crystal & case & functional & remark & segregation energy from an interstitial site in bulk Ru (negative if bound) [eV] \\
\hline
(21-31) twin boundary in hcp Ru with O solute & most favorable interstitial site, 1 solute per 0.93 nm² of boundary & r²SCAN & this method missed its lab check & -2.07 \\